Calculated properties

Compound  Symmetry  System  Method  Remark  Surface energy per unit area [J/m^2]
(101)-oriented Zr4NiCu surface  #124  t_film = 4.0 Å  PET-OMat-S (machine-learned potential)  -  1.62
(010)-oriented TiWO5 surface  #8  t_film = 9.4 Å  MS0  doubtful: it includes the strain energy of another functional's geometry  0.82
AuAg2S2  I4/mmm  (101) surface, 3.6 Å film  MACE-MPA-0 (machine-learned potential)  -  0.26
(110)-oriented TaW2Mo surface  #225  t_film = 9.0 Å  hybrid DFT (HSE06)  doubtful: it includes the strain energy of another functional's geometry  3.43
(001)-oriented PbS2 surface  #205  t_film = 10.3 Å  PET-MAD-S 1.6 (machine-learned potential)  -  0.18
HfMoO4  I41/amd  (110) surface, 5.3 Å film  N12  doubtful: it includes the strain energy of another functional's geometry  1.71
(001)-oriented ZrS2 surface  #227  t_film = 5.1 Å  r²SCAN+SOC  doubtful: it includes the strain energy of another functional's geometry  0.54
(11-20)-oriented CdHg3Se2Te2 surface  #160  t_film = 11.2 Å  BEEF-vdW  doubtful: it includes the strain energy of another functional's geometry  0.17